According to DFT (r2SCAN), Ni8 Ta1 in I4/mmm, no. 139 has a Ta 5d partial density of states at the Fermi level per eV per Ta atom of 0.24 and a Ni 3d partial density of states at the Fermi level per eV per Ni atom of 1.10. At the DFT (r2SCAN) level, Ca2 Ge1 Zn3 in Pmc2_1, no. 26 shows a Ca 3d partial density of states at the Fermi level per eV per Ca atom of 0.40, a Zn 3d partial density of states at the Fermi level per eV per Zn atom of 0.006, a Ge 4s partial density of states at the Fermi level per eV per Ge atom of 0.017 and a Ge 4p partial density of states at the Fermi level per eV per Ge atom of 0.22. At the DFT (r2SCAN) level, SrCuAu4Al2 in R-3m shows a Sr 4d partial density of states at the Fermi level per eV per Sr atom of 0.48, a Cu 3d partial density of states at the Fermi level per eV per Cu atom of 0.088, an Au 5d partial density of states at the Fermi level per eV per Au atom of 0.094 and an Al 3p partial density of states at the Fermi level per eV per Al atom of 0.43. At the DFT (r2SCAN) level, As4 Hf2 Ni2 Pd2 Ti1 in Pm, no. 6 shows a Hf 5d partial density of states at the Fermi level per eV per Hf atom of 0.13, a Ti 3d partial density of states at the Fermi level per eV per Ti atom of 0.24, a Ni 3d partial density of states at the Fermi level per eV per Ni atom of 0.12, a Pd 4d partial density of states at the Fermi level per eV per Pd atom of 0.051, an As 4s partial density of states at the Fermi level per eV per As atom of 0.003 and an As 4p partial density of states at the Fermi level per eV per As atom of 0.055. According to DFT (r2SCAN), Cu1 Fe1 Ni1 in P4/nmm, no. 129 has a Fe 3d partial density of states at the Fermi level per eV per Fe atom of 0.79, a Ni 3d partial density of states at the Fermi level per eV per Ni atom of 0.92 and a Cu 3d partial density of states at the Fermi level per eV per Cu atom of 0.17. At the DFT (r2SCAN) level, Fe1 V3 Zr2 in P6_3/mmc, no. 194 shows a Zr 4d partial density of states at the Fermi level per eV per Zr atom of 0.53, a V 3d partial density of states at the Fermi level per eV per V atom of 0.91 and a Fe 3d partial density of states at the Fermi level per eV per Fe atom of 0.31. At the DFT (r2SCAN) level, Ag9 La1 Zn3 in C2/m, no. 12 shows a La 5d partial density of states at the Fermi level per eV per La atom of 1.30, a La 4f partial density of states at the Fermi level per eV per La atom of 0.11, an Ag 4d partial density of states at the Fermi level per eV per Ag atom of 0.047 and a Zn 3d partial density of states at the Fermi level per eV per Zn atom of 0.007. At the DFT (r2SCAN) level, Cu1 Ga2 La1 in Cmcm, no. 63 shows a La 5d partial density of states at the Fermi level per eV per La atom of 0.51, a La 4f partial density of states at the Fermi level per eV per La atom of 0.057, a Cu 3d partial density of states at the Fermi level per eV per Cu atom of 0.10, a Ga 4s partial density of states at the Fermi level per eV per Ga atom of 0.031 and a Ga 4p partial density of states at the Fermi level per eV per Ga atom of 0.23. According to DFT (r2SCAN), ordered ZrGa0.5Al1.5 in R-3m, no. 166 has a Zr 4d partial density of states at the Fermi level per eV per Zr atom of 0.51, a Ga 4s partial density of states at the Fermi level per eV per Ga atom of 0.004, a Ga 4p partial density of states at the Fermi level per eV per Ga atom of 0.029 and an Al 3p partial density of states at the Fermi level per eV per Al atom of 0.022. At the r²SCAN+U level, B4 Ba1 Mn3 O12 in R32, no. 155 shows a Ba 5d partial density of states at the Fermi level per eV per Ba atom of 0.010, a Mn 3d partial density of states at the Fermi level per eV per Mn atom of 0.40, a B 2p partial density of states at the Fermi level per eV per B atom of 0.011 and an O 2p partial density of states at the Fermi level per eV per O atom of 0.11. At the r²SCAN+rVV10 level, Bi3SeS3 in P21/m shows a Bi 6s partial density of states at the Fermi level per eV per Bi atom of 0.007, a Bi 6p partial density of states at the Fermi level per eV per Bi atom of 0.43, a Se 4p partial density of states at the Fermi level per eV per Se atom of 0.098 and a S 3p partial density of states at the Fermi level per eV per S atom of 0.075. At the DFT (r2SCAN) level, Ag8 Al3 Ga2 in C2/m, no. 12 shows an Ag 4d partial density of states at the Fermi level per eV per Ag atom of 0.044, a Ga 4s partial density of states at the Fermi level per eV per Ga atom of 0.067, a Ga 4p partial density of states at the Fermi level per eV per Ga atom of 0.37 and an Al 3p partial density of states at the Fermi level per eV per Al atom of 0.29. According to DFT (r2SCAN), Al1 Ni7 P2 Sb2 in I4/mmm, no. 139 has a Ni 3d partial density of states at the Fermi level per eV per Ni atom of 0.24, an Al 3p partial density of states at the Fermi level per eV per Al atom of 0.091, a Sb 5s partial density of states at the Fermi level per eV per Sb atom of 0.060, a Sb 5p partial density of states at the Fermi level per eV per Sb atom of 0.31 and a P 3p partial density of states at the Fermi level per eV per P atom of 0.22. At the DFT (r2SCAN) level, Pt2 Sc2 Si3 in Cmcm, no. 63 shows a Sc 3d partial density of states at the Fermi level per eV per Sc atom of 0.59, a Pt 5d partial density of states at the Fermi level per eV per Pt atom of 0.26 and a Si 3p partial density of states at the Fermi level per eV per Si atom of 0.21. According to DFT (r2SCAN), As4 Pd2 Rh2 Sr3 in P-3m1, no. 164 has a Sr 4d partial density of states at the Fermi level per eV per Sr atom of 0.17, a Rh 4d partial density of states at the Fermi level per eV per Rh atom of 0.89, a Pd 4d partial density of states at the Fermi level per eV per Pd atom of 0.25, an As 4s partial density of states at the Fermi level per eV per As atom of 0.030 and an As 4p partial density of states at the Fermi level per eV per As atom of 0.41. At the DFT (r2SCAN) level, Ta2MoRh in P4/mmm shows a Ta 5d partial density of states at the Fermi level per eV per Ta atom of 0.63, a Mo 4d partial density of states at the Fermi level per eV per Mo atom of 0.27 and a Rh 4d partial density of states at the Fermi level per eV per Rh atom of 0.64. At the DFT (r2SCAN) level, C1 Si3 Sm5 in P6_3/mcm, no. 193 shows a Sm 5d partial density of states at the Fermi level per eV per Sm atom of 0.80, a Si 3p partial density of states at the Fermi level per eV per Si atom of 0.83 and a C 2p partial density of states at the Fermi level per eV per C atom of 0.91. At the DFT (r2SCAN) level, Hf3CAs in Cmcm shows a Hf 5d partial density of states at the Fermi level per eV per Hf atom of 0.51, a C 2p partial density of states at the Fermi level per eV per C atom of 0.071, an As 4s partial density of states at the Fermi level per eV per As atom of 0.008 and an As 4p partial density of states at the Fermi level per eV per As atom of 0.065. At the DFT (r2SCAN) level, Mg1 Pd1 Y1 Zn1 in F-43m, no. 216 shows an Y 4d partial density of states at the Fermi level per eV per Y atom of 1.15, a Pd 4d partial density of states at the Fermi level per eV per Pd atom of 0.19 and a Zn 3d partial density of states at the Fermi level per eV per Zn atom of 0.011. According to DFT (r2SCAN), P2 Pd5 in C2/c, no. 15 has a Pd 4d partial density of states at the Fermi level per eV per Pd atom of 0.19 and a P 3p partial density of states at the Fermi level per eV per P atom of 0.32. At the DFT (r2SCAN) level, Au6 Cu2 Mn1 in C2/m, no. 12 shows a Mn 3d partial density of states at the Fermi level per eV per Mn atom of 0.28, a Cu 3d partial density of states at the Fermi level per eV per Cu atom of 0.10 and an Au 5d partial density of states at the Fermi level per eV per Au atom of 0.075. At the DFT (r2SCAN) level, AuCu3-type YPt3 shows an Y 4d partial density of states at the Fermi level per eV per Y atom of 0.27 and a Pt 5d partial density of states at the Fermi level per eV per Pt atom of 0.74. At the DFT (r2SCAN) level, Al3 Ca4 Mg1 in Pbcm, no. 57 shows a Ca 3d partial density of states at the Fermi level per eV per Ca atom of 0.34 and an Al 3p partial density of states at the Fermi level per eV per Al atom of 0.30. At the DFT (r2SCAN) level, Sn4 Sr3 in Immm, no. 71 shows a Sr 4d partial density of states at the Fermi level per eV per Sr atom of 0.37, a Sn 5s partial density of states at the Fermi level per eV per Sn atom of 0.071 and a Sn 5p partial density of states at the Fermi level per eV per Sn atom of 0.34. At the DFT (r2SCAN) level, Nb4 Pd1 in C2/m, no. 12 shows a Nb 4d partial density of states at the Fermi level per eV per Nb atom of 0.85 and a Pd 4d partial density of states at the Fermi level per eV per Pd atom of 0.40. At the DFT (r2SCAN) level, Ti6ON in P-31c shows a Ti 3d partial density of states at the Fermi level per eV per Ti atom of 0.60, an O 2p partial density of states at the Fermi level per eV per O atom of 0.024 and a N 2p partial density of states at the Fermi level per eV per N atom of 0.031. According to DFT (r2SCAN), Ag6 Mg2 Sn1 in C2/m, no. 12 has an Ag 4d partial density of states at the Fermi level per eV per Ag atom of 0.033, a Sn 5s partial density of states at the Fermi level per eV per Sn atom of 0.068 and a Sn 5p partial density of states at the Fermi level per eV per Sn atom of 0.49. At the DFT (r2SCAN) level, CuAu5Ga4 in C2/m shows a Cu 3d partial density of states at the Fermi level per eV per Cu atom of 0.092, an Au 5d partial density of states at the Fermi level per eV per Au atom of 0.086, a Ga 4s partial density of states at the Fermi level per eV per Ga atom of 0.10 and a Ga 4p partial density of states at the Fermi level per eV per Ga atom of 0.38. According to DFT (r2SCAN), Cu1 Ga1 Sc2 in Fm-3m, no. 225 has a Sc 3d partial density of states at the Fermi level per eV per Sc atom of 0.82, a Cu 3d partial density of states at the Fermi level per eV per Cu atom of 0.11, a Ga 4s partial density of states at the Fermi level per eV per Ga atom of 0.007 and a Ga 4p partial density of states at the Fermi level per eV per Ga atom of 0.11. At the DFT (r2SCAN) level, BaAuSnGe2 in I4mm shows a Ba 5d partial density of states at the Fermi level per eV per Ba atom of 0.14, an Au 5d partial density of states at the Fermi level per eV per Au atom of 0.065, a Sn 5s partial density of states at the Fermi level per eV per Sn atom of 0.023, a Sn 5p partial density of states at the Fermi level per eV per Sn atom of 0.25, a Ge 4s partial density of states at the Fermi level per eV per Ge atom of 0.046 and a Ge 4p partial density of states at the Fermi level per eV per Ge atom of 0.28. At the r²SCAN+rVV10 level, As1 At1 Pb2 in R-3m, no. 166 shows a Pb 6s partial density of states at the Fermi level per eV per Pb atom of 0.007, a Pb 6p partial density of states at the Fermi level per eV per Pb atom of 0.038, an As 4s partial density of states at the Fermi level per eV per As atom of 0.013, an As 4p partial density of states at the Fermi level per eV per As atom of 0.063 and an At 6p partial density of states at the Fermi level per eV per At atom of 0.005. According to DFT (r2SCAN), Ca6 In1 Mg2 in P-3m1, no. 164 has a Ca 3d partial density of states at the Fermi level per eV per Ca atom of 0.90, an In 5s partial density of states at the Fermi level per eV per In atom of 0.022 and an In 5p partial density of states at the Fermi level per eV per In atom of 0.54.